First-principles data

AuAg (space group P4/mmm) by DFT (PBEsol) → calculated density 15.11 g/cm3, average nearest-neighbor distance ⟨d$_{NN}$⟩ 2.854 Å, cell length a 2.854 Å, c 4.115 Å, mean Ag-site bond distance (CN = 12) 2.872 Å
TaAl (space group Pm$\bar{3}$m) by DFT (PBEsol) → calculated density 10.58 g/cm3, average nearest-neighbor distance ⟨d$_{NN}$⟩ 2.767 Å, cell length a 3.196 Å, mean Al-site bond distance (CN = 8) 2.767 Å
TiVCN (space group P3m1) by DFT (PBEsol) → calculated density 5.724 g/cm3, average nearest-neighbor distance ⟨d$_{NN}$⟩ 2.064 Å, cell length a 2.890 Å, c 5.008 Å, mean V-site bond distance (CN = 6) 2.057 Å
fcc lanthanum (space group Fm$\bar{3}$m) by DFT (PBEsol) → calculated density 6.769 g/cm3, average nearest-neighbor distance ⟨d$_{NN}$⟩ 3.639 Å, cell length a 5.146 Å, mean La-site bond distance (CN = 12) 3.639 Å [expt.: density = 6.17 g/cm³ (β, 293 K), a = 5.296 Å (β fcc, phase stable above 330 C)]